fluorinated β-Ga2O3(010), with 2.9 terminal F and 8.7 bridging F per nm², etch step *GaF3 + HCl(g) → *GaF3-Cl + H (on 1 O) (HCl splitting its H-Cl bond), 1.37 nm² surface cell by r2SCAN+rVV10 (remark: not checked against measurements; other bonds change too; the product isn't quite the equation's; the surface is metastable, as it has a lower form) -> reaction energy (from the separated reactants to the product) -0.99 eV
diamond (C), Pd interstitial (Pd_{i}), best-case growth conditions for incorporation, μ_Pd = 0 eV with the elemental standard state as zero by r2SCAN with HSE06 band edges (remark: a lower state may be missing; an unsure finite-size correction; not checked against measurements) -> formation energy with Fermi level at valence band top (charge +2) 19.71 eV
the reaction AlBrI* → AlBr* + I* on Al-terminated Al3Ta(110) by r2SCAN+rVV10//rev-vdW-DF2 (remark: the same calculation in rev-vdW-DF2 missed its lab check) -> activation barrier from the adsorbed reactant 0.66 eV
4H-SiC, Tc replacing Si (Tc_{Si}), Si(h) site, total magnetization 1 μ_B (q = 0) and 0 μ_B (q = -1) by HSE06 + one-dimensional multiphonon theory (remark: other routes probably dominate; such values missed their lab check badly, and real capture can be far faster) -> direct multiphonon capture cross-section at 300 K (electron capture at charge 0) 3.4e-18 cm², direct multiphonon capture cross-section at 150 K (electron capture at charge 0) 3.8e-18 cm², direct multiphonon capture cross-section at 450 K (electron capture at charge 0) 3.9e-18 cm², direct multiphonon capture coefficient at 300 K (electron capture at charge 0) 6.7e-11 cm³/s, activation energy of the capture cross-section near 300 K (electron capture at charge 0) 0.00 eV
sinoite (Si2ON2), B replacing N (B_{N}) by DD-RSH-CAM -> distance from the B atom to its nearest neighbour, Si (charge -1) 1.85 Å, displacement of the B atom from the lattice site (charge -1) 0.36 Å, distance from the B atom to its nearest neighbour, Si (charge -2) 1.82 Å, displacement of the B atom from the lattice site (charge -2) 0.55 Å
an interstitial O2 molecule in amorphous In-Ga-Zn oxide (In:Ga:Zn = 4:1:1), at a site beside a void where it rests at charge 0 as a triplet O2 molecule, with O bonded to no metal, and O bonded to no metal, Fermi level at the conduction band minimum, against O2 gas by HSE06 (relaxed in HSE06) (remark: a learned potential made the glass; not checked against measurements, and a related check on crystals missed; without dispersion; one site in one model) -> formation energy (charge 0) 0.62 eV, formation energy (charge -1) 0.05 eV, formation energy (charge -2) 0.17 eV
C54 TiSi2 (Fddd, orthorhombic), Zn replacing Ti (Zn_{Ti}) by r2SCAN meta-GGA (remark: not checked against measurements) -> lowest principal value of the elastic dipole (positive if it expands the crystal) -1.8 eV, middle principal value of the elastic dipole (positive if it expands the crystal) 3.1 eV, highest principal value of the elastic dipole (positive if it expands the crystal) 4.5 eV
gas-phase electron-impact dissociative ionization e + POBr → PO⁺ + Br + 2e by CCSD(T)//ωB97X-D3(BJ) (remark: not checked against measurements) -> thermochemical threshold energy at 0 K 11.36 eV
α-cristobalite SiO2(101) with 2.4 OSiMe3 and 2.4 OH per nm², C atom (in C5H10O2; bonded to 3 H and C; one of 3 alike) of reacted tBuCOOH (turned into C6H13O2 (with CH3 from the slab, on Si)), coverage 0.61 per nm² by r2SCAN ΔSCF on r2SCAN+rVV10 geometries (remark: its lab check passed, but had no case like this; one of several forms of this termination; other products may be lower) -> core-level C 1s binding energy (from the vacuum level of the adsorbate-free surface, calibrated to one measured line) 289.85 eV
Mo-on-Mo(321) thermal ALD (precursor: Mo(N(CH3)2)4, reactant: H2O), doses: 10 Pa for 2 s then 100 Pa for 10 s, with 5 s purges by a mean-field microkinetic model on rev-vdW-DF2 (worse than guessing on published processes) (remark: this model missed its lab check; every site acts as a step edge in the model; the model has no sink for the precursor's carbon, so any that stays limits growth; saturation is unsure, as dense layers rebuild the surface; self-limited growth, with solid MoO2 favoured) -> net Mo growth per cycle (300 °C) 0.29 atoms/nm²
Si0.5Ge0.5(100)-(2×1), with one F on each dimer atom, etch step (*Ge)SiF3 + HF(g) → *GeH + SiF4(g) (HF breaking the last Si-Ge back bond; once the site has reacted with 2 F2), starting geometry around one Si atom: Si-F bonds of 1.56, 1.59 and 1.59 Å, Si-Ge bond of 2.36 Å, in a cell of 1.22 nm² by r2SCAN+rVV10 (remark: one random arrangement of the alloy; other bonds change too; the saddle covers only a later part of the step) -> Si-F distance at the transition state (a bond that the reaction forms) 1.84 Å, Ge-H distance at the transition state (a bond that the reaction forms) 1.88 Å, F-H distance at the transition state (a bond that the reaction breaks) 1.12 Å, Si-Ge distance at the transition state (a bond that the reaction breaks) 3.69 Å, lower bound on the transition state's imaginary frequency 359 cm-1
In-Ga-Zn oxide (amorphous, 3:1:2 metal atomic ratio), In atom (with a share of the trapped electrons; neighbours O at 2.13, 2.13, 2.22, 2.52 and 2.63 Å; nearest metal In at 3.15 Å; 1.77 Å from the defect) at an O vacancy (charge 0; the missing O was bonded to 3 In; nearest metals In at 1.8 Å, In at 1.8 Å, In at 2.1 Å, Ga at 3.6 Å and Zn at 3.7 Å) by LAK on r2SCAN geometries (remark: such values missed their lab check, which had only other elements; a learned potential made the glass) -> quadrupole coupling C_Q of ¹¹⁵In 184 MHz, field-gradient asymmetry η 0.80
amorphous InGaZnO4 of low density (5.53 g/cm³), O atom (bonded to 1 Ga and 2 Zn; 3.14 Å from the defect) at interstitial H (charge -1; as a hydroxyl; nearest metals Zn at 2.4 Å, Zn at 2.5 Å, Zn at 2.6 Å, In at 3.3 Å and Ga at 3.4 Å) by r2SCAN meta-GGA (remark: such values missed their lab check; a learned potential made the glass; it may ionize in a larger cell; metals trap two of the electrons, and in HSE06 such forms are almost never as stable as charge +1; includes a lasting rearrangement of the glass; the sign means little, as η is near 1) -> quadrupole coupling C_Q of ¹⁷O -4.79 MHz, field-gradient asymmetry η 0.91
the gas-phase dissociative electron attachment e⁻ + YCl2(SMe) → YCl2 + SMe⁻ by PBE0-D3(BJ)//ωB97X-D3(BJ) (remark: not checked against measurements) -> thermochemical threshold energy at 0 K 1.99 eV
freestanding HfO2 membrane with (111) faces and 5 cation layers, derived from the monoclinic P21/c polymorph, ε_∥ = +3% (biaxial), no surface passivation by r2SCAN+rVV10 (remark: this method missed its lab check) -> change from the bulk in the spacing between cation layers 1 and 2 (counted from the surface, mean of both faces) -0.4 %, change from the bulk in the spacing between cation layers 2 and 3 (counted from the surface, mean of both faces) 0.1 %
pair of neutral Ge and Rh atoms in vacuum, lowest-lying state found, central collision (b = 0), energy in the centre-of-mass frame by scalar-relativistic r2SCAN (remark: not checked against measurements) -> distance of closest approach (at 1000 eV) 0.623 Å, distance of closest approach (at 3000 eV) 0.4513 Å
gas-phase reaction NiCp2 + NH3 → NiCp(NH2) + CpH by transition-state theory on r2SCAN-D4//PBE0-D3(BJ) (remark: not checked against measurements; the saddle lies below the separated products; the barrier from the reactants' complex may be much higher) -> log10 of the rate per molecule in s⁻¹ under 100 Pa of the co-reactant (200 °C) -10.5, log10 of the rate per molecule in s⁻¹ under 100 Pa of the co-reactant (300 °C) -8.0, log10 of the rate per molecule in s⁻¹ under 100 Pa of the co-reactant (400 °C) -6.3
diamond cubic Si (Fd-3m), V on Si's site, charge -1, 2 unpaired electrons, no free-carrier scattering, 1e20 defects/cm³ by r2SCAN + T-matrix and Boltzmann transport (remark: this method missed its lab check on dopants that give free carriers; leaves out scattering by the defect's spin or reorientation) -> reduction of the lattice thermal conductivity at 300 K 48 %, added thermal resistivity at 300 K 5.7 m K/kW
atomic Cl on Ru(0001) by rev-vdW-DF2 -> zero-point energy change on adsorption 0.03 eV, net Bader charge on the adsorbate -0.44 e, work function change on adsorption (one adsorbate per 1.02 nm²) -0.08 eV, highest harmonic wavenumber of the adsorbate 249 cm-1
amorphous InZnO_x (In/Zn = 1/3), O atom (bonded to 1 In and 3 Zn; 1.89 Å from the defect) at an O vacancy (charge +2; the missing O was bonded to 1 In and 3 Zn; nearest metals Zn at 2.0 Å, Zn at 2.3 Å, In at 2.6 Å, Zn at 2.7 Å and Zn at 3.3 Å) by r2SCAN meta-GGA (remark: such values missed their lab check; a learned potential made the glass) -> quadrupole coupling C_Q of ¹⁷O 2.26 MHz, field-gradient asymmetry η 0.30
polar o-Hf0.25Zr0.75O2 with 6.25% of the cations replaced by Ge, zero stress, one Zr23Hf7Ge2O64 SQS supercell, coherent switching path through the t-phase by r2SCAN meta-GGA (remark: not checked against measurements) -> switching barrier 21.1 meV per formula unit, energy of the reversed state relative to the start, with the dopants left in place 9.3 meV per formula unit, spontaneous polarization (half the charge switched along c) 41.3 μC/cm²
Al1 As1, W interstitial (W_{i}) by DD-RSH-CAM (remark: a lower state may be missing; a charge may not be stable; this method missed its lab check) -> highest stable charge 3 e
formation of cyclo[CH2CH2CHCHCH]* and H* from cyclo[CH2CH2CH2CHCH]* on the W(110) facet by rev-vdW-DF2 (remark: this method missed its lab check) -> activation barrier from the adsorbed reactant 0.36 eV, energy of the transition state relative to the gas-phase reactant -1.59 eV
CH2⁻ formation by electron attachment to gas-phase CH2F with loss of a neutral fluorine atom by r2SCAN-D4//ωB97X-D3(BJ) (remark: not checked against measurements) -> thermochemical threshold energy at 0 K 4.55 eV